Computed values

Crystal & Space group & Case & Theory & Remark & Result \\
\hline
PtAl5 & P-3m1 & - & MS-PBEl & - & density of states within about 0.2 eV of the Fermi level 0.386 states/eV per atom \\
ScNi2Cd & Fm-3m & - & TM & - & density of states within about 0.2 eV of the Fermi level 0.736 states/eV per atom; mean Fermi velocity 4.530 10⁵ m/s \\
Zr$_4$MoIr$_3$ & I4/mmm, tetragonal & - & rev-vdW-DF2 & - & density of states within about 0.2 eV of the Fermi level 0.458 states/eV per atom \\
monoclinic RuSnSr2O6 & C2/m & - & LAK & - & density of states within about 0.2 eV of the Fermi level 0.400 states/eV per atom; spin polarisation near the Fermi level -100 %; largest spin moment on one atom 1.439 μB \\
Mg6LaSc & P4/mmm & - & LAK & - & density of states within about 0.2 eV of the Fermi level 0.474 states/eV per atom \\
Ir$_2$Ni$_2$Ge$_3$Si & Pm, monoclinic & +1.5% biaxial strain in the (010) plane & r2SCAN & - & density of states within about 0.2 eV of the Fermi level 0.287 states/eV per atom; energy relative to the unstrained cell 5.334 meV/atom; mean in-plane stress, positive in tension 3.683 GPa \\
TaPd & R-3m & - & LDA+SOC & - & density of states within about 0.2 eV of the Fermi level 0.773 states/eV per atom; mean Fermi velocity 5.174 10⁵ m/s; shear modulus (Hill average) 74.97 GPa; Young's modulus (Hill average) 202.8 GPa; energy relative to the P4/nmm structure 216.2 meV/atom; Poisson's ratio (Hill average) 0.353 \\
GeSe$_2$ (germanium diselenide) & P-3m1, trigonal & - & LDA & - & density of states within about 0.2 eV of the Fermi level 0.343 states/eV per atom; mean Fermi velocity 3.017 10⁵ m/s \\
Zr3NbIn2C2 & P3m1 & - & PBEsol & - & density of states within about 0.2 eV of the Fermi level 0.355 states/eV per atom; shear modulus (Hill average) 85.30 GPa; Young's modulus (Hill average) 211.2 GPa; elastic constant C11 242.8 GPa; elastic constant C12 62.12 GPa; elastic constant C13 91.67 GPa \\
ScAuTe2 & R-3m & - & r2SCAN+rVV10 & - & density of states within about 0.2 eV of the Fermi level 0.088 states/eV per atom \\
Fe$_5$CoNi$_2$ & I4/mmm, tetragonal & +1% biaxial strain in the (001) plane & r2SCAN & - & density of states within about 0.2 eV of the Fermi level 0.566 states/eV per atom; spin polarisation near the Fermi level -53.89 %; largest spin moment on one atom 2.845 μB \\
CePt4In & F-43m & +2% biaxial strain in the (001) plane, other dimensions held & r2SCAN & doubtful: the average over energy may be far from the value at the Fermi level itself, and can even change the other way & density of states within about 0.2 eV of the Fermi level 0.866 states/eV per atom \\
NiGe$_2$SeTe$_2$ & I4/mmm, tetragonal & on the lattice of SnGe2SeTe2 & PBEsol & - & density of states within about 0.2 eV of the Fermi level 0.685 states/eV per atom \\
L12 trinickel silicide & - & +1% biaxial strain in the (110) plane & PBEsol & - & density of states within about 0.2 eV of the Fermi level 0.563 states/eV per atom; mean Fermi velocity 1.487 10⁵ m/s; energy relative to the unstrained cell 2.926 meV/atom; mean in-plane stress, positive in tension 4.456 GPa \\
Nb$_2$Co$_3$Cu & R-3m, rhombohedral & -1% biaxial strain in the (10-10) plane & PBEsol & - & density of states within about 0.2 eV of the Fermi level 1.320 states/eV per atom; energy relative to the unstrained cell 3.480 meV/atom; mean in-plane stress, positive in tension -4.583 GPa \\
RuNi$_5$Cu$_2$ & P-6m2, hexagonal & - & r2SCAN & - & density of states within about 0.2 eV of the Fermi level 1.183 states/eV per atom; spin polarisation near the Fermi level -62.97 %; largest spin moment on one atom 0.781 μB \\